{"formula": "CuZn", "sg": "#221", "case": "lattice fixed to that of AuZn", "xc": "DFT (PBEsol)", "bulk elastic modulus [GPa]": 35, "observed": "unstrained CuZn (Pm-3m): bulk modulus 116.2 GPa (298 K, adiabatic)"}